Calculated properties

We ran ωB97M-V//ωB97X-D3(BJ) on the SiH₂I + SiH₃I abstraction channel of the gas-phase SiH₂I₂ + SiH₃ reaction and found that its Eckart tunnelling correction κ for the highest-energy TS at 100 °C is 1, its Eckart tunnelling correction κ for the highest-energy TS at 200 °C is 1, its Eckart tunnelling correction κ for the highest-energy TS at 300 °C is 1 and its Eckart tunnelling correction κ for the highest-energy TS at 400 °C is 1.

We ran ωB97M-V//ωB97X-D3(BJ) on the gas-phase reaction MoOF4 + SiF(OH)(OSiH3)2 → Mo(OSiF(OSiH3)2)(OH)F4 (second reactant: a molecular model of a silanol beside a fluoride; surface modeled: silica) and found that its Eckart tunnelling correction κ for the highest-energy TS at 100 °C is 4.2, its Eckart tunnelling correction κ for the highest-energy TS at 200 °C is 2.3, its Eckart tunnelling correction κ for the highest-energy TS at 300 °C is 1.7 and its Eckart tunnelling correction κ for the highest-energy TS at 400 °C is 1.5.

We ran ωB97M-V//ωB97X-D3(BJ) on gas-phase silyl group transfer between TaF₅ and SiH₄ producing Ta(SiH₃)F₄ and HF and found that its Eckart tunnelling correction κ for the highest-energy TS at 100 °C is 1, its Eckart tunnelling correction κ for the highest-energy TS at 200 °C is 1, its Eckart tunnelling correction κ for the highest-energy TS at 300 °C is 1 and its Eckart tunnelling correction κ for the highest-energy TS at 400 °C is 1.

When the gas-phase insertion NbH3Cp2 + SiH2 → NbH2(SiH3)Cp2 is calculated with ωB97M-V//ωB97X-D3(BJ), the Eckart tunnelling correction κ for the highest-energy TS at 100 °C is 1, the Eckart tunnelling correction κ for the highest-energy TS at 200 °C is 1, the Eckart tunnelling correction κ for the highest-energy TS at 300 °C is 1 and the Eckart tunnelling correction κ for the highest-energy TS at 400 °C is 1.

We ran ωB97M-V//ωB97X-D3(BJ) on the homogeneous gas reaction in which SiH(CH₃)₃ and Zn(C₂H₅)₂ swap ligands to yield Si(CH₂CH₃)(CH₃)₃ and ZnH(C₂H₅) and found that its Eckart tunnelling correction κ for the highest-energy TS at 100 °C is 1, its Eckart tunnelling correction κ for the highest-energy TS at 200 °C is 1, its Eckart tunnelling correction κ for the highest-energy TS at 300 °C is 1 and its Eckart tunnelling correction κ for the highest-energy TS at 400 °C is 1.

When the homogeneous gas-phase protolytic reaction between Rh(CH₂CHCH₂)₃ and CH₃OH producing Rh(CH₂CHCH₂)₂(CH₃O) and CH₃CHCH₂ is calculated with ωB97M-V//ωB97X-D3(BJ), the Eckart tunnelling correction κ for the highest-energy TS at 100 °C is 1, the Eckart tunnelling correction κ for the highest-energy TS at 200 °C is 1, the Eckart tunnelling correction κ for the highest-energy TS at 300 °C is 1 and the Eckart tunnelling correction κ for the highest-energy TS at 400 °C is 1.

When the gas-phase reaction of IrCl(CO)₂ with H₂O giving the oxidative-addition product IrH(OH)Cl(CO)₂ is calculated with ωB97M-V//ωB97X-D3(BJ), the Eckart tunnelling correction κ for the highest-energy TS at 100 °C is 2.6, the Eckart tunnelling correction κ for the highest-energy TS at 200 °C is 1.8, the Eckart tunnelling correction κ for the highest-energy TS at 300 °C is 1.5 and the Eckart tunnelling correction κ for the highest-energy TS at 400 °C is 1.3.

When the gas-phase reaction Si(CH3)3(N(CH3)2) + C6H5OH → Si(CH3)3(OC6H5) + HN(CH3)2 (second reactant: a molecular model of a phenolic hydroxyl; surface modeled: an oxidised carbon mask, or a resist) is calculated with ωB97M-V//ωB97X-D3(BJ), the Eckart tunnelling correction κ for the highest-energy TS at 100 °C is 1, the Eckart tunnelling correction κ for the highest-energy TS at 200 °C is 1, the Eckart tunnelling correction κ for the highest-energy TS at 300 °C is 1 and the Eckart tunnelling correction κ for the highest-energy TS at 400 °C is 1.

When the bimolecular gas-phase abstraction step H + SiF₄ → SiF₃ + HF is calculated with ωB97M-V//ωB97X-D3(BJ), the Eckart tunnelling correction κ for the highest-energy TS at 100 °C is 1.6, the Eckart tunnelling correction κ for the highest-energy TS at 200 °C is 1.3, the Eckart tunnelling correction κ for the highest-energy TS at 300 °C is 1.2 and the Eckart tunnelling correction κ for the highest-energy TS at 400 °C is 1.1.

When the gas-phase reaction HCl + Si(NH2)4 → NH3 + SiCl(NH2)3 (second reactant: a molecular model of an amino group; surface modeled: silicon nitride) is calculated with ωB97M-V//ωB97X-D3(BJ), the Eckart tunnelling correction κ for the highest-energy TS at 100 °C is 1, the Eckart tunnelling correction κ for the highest-energy TS at 200 °C is 1, the Eckart tunnelling correction κ for the highest-energy TS at 300 °C is 1 and the Eckart tunnelling correction κ for the highest-energy TS at 400 °C is 1.

When gas-phase silyl group transfer between MoO₂I₂ and SiH₄ producing MoO₂(SiH₃)I and HI is calculated with ωB97M-V//ωB97X-D3(BJ), the Eckart tunnelling correction κ for the highest-energy TS at 100 °C is 1, the Eckart tunnelling correction κ for the highest-energy TS at 200 °C is 1, the Eckart tunnelling correction κ for the highest-energy TS at 300 °C is 1 and the Eckart tunnelling correction κ for the highest-energy TS at 400 °C is 1.

When the bimolecular gas-phase abstraction step H + Zn(C₂H₅)₂ → Zn(C₂H₄)(C₂H₅) + H₂ is calculated with ωB97M-V//ωB97X-D3(BJ), the Eckart tunnelling correction κ for the highest-energy TS at 100 °C is 2.5, the Eckart tunnelling correction κ for the highest-energy TS at 200 °C is 1.8, the Eckart tunnelling correction κ for the highest-energy TS at 300 °C is 1.5 and the Eckart tunnelling correction κ for the highest-energy TS at 400 °C is 1.3.

When the gas-phase addition MoOF4 + SiH2Cl2 → Mo(SiH2ClO)ClF4 is calculated with ωB97M-V//ωB97X-D3(BJ), the Eckart tunnelling correction κ for the highest-energy TS at 100 °C is 1, the Eckart tunnelling correction κ for the highest-energy TS at 200 °C is 1, the Eckart tunnelling correction κ for the highest-energy TS at 300 °C is 1 and the Eckart tunnelling correction κ for the highest-energy TS at 400 °C is 1.

When the gas-phase addition Ta((CH3)3CN)(N(CH3)2)3 + BH3 → TaH(BH2NC(CH3)3)(N(CH3)2)3 is calculated with ωB97M-V//ωB97X-D3(BJ), the Eckart tunnelling correction κ for the highest-energy TS at 100 °C is 1, the Eckart tunnelling correction κ for the highest-energy TS at 200 °C is 1, the Eckart tunnelling correction κ for the highest-energy TS at 300 °C is 1 and the Eckart tunnelling correction κ for the highest-energy TS at 400 °C is 1.

We ran ωB97M-V//ωB97X-D3(BJ) on the gas-phase abstraction SiH3N(CH3)2 + CH3 → SiH2N(CH3)2 + CH4 and found that its Eckart tunnelling correction κ for the highest-energy TS at 100 °C is 2.1, its Eckart tunnelling correction κ for the highest-energy TS at 200 °C is 1.6, its Eckart tunnelling correction κ for the highest-energy TS at 300 °C is 1.4 and its Eckart tunnelling correction κ for the highest-energy TS at 400 °C is 1.2.

When the gas-phase reaction MoOF4 + Si(NH2)(OSiH3)3 → Mo(NHSi(OSiH3)3)(OH)F4 (second reactant: a molecular model of an amino group on oxide; surface modeled: silicon oxynitride) is calculated with ωB97M-V//ωB97X-D3(BJ), the Eckart tunnelling correction κ for the highest-energy TS at 100 °C is 3.7, the Eckart tunnelling correction κ for the highest-energy TS at 200 °C is 2.1, the Eckart tunnelling correction κ for the highest-energy TS at 300 °C is 1.6 and the Eckart tunnelling correction κ for the highest-energy TS at 400 °C is 1.4.